## LaTa2O5N (P2_1)
r²SCAN results
shear modulus of elasticity: 91 GPa
Young's modulus: 233 GPa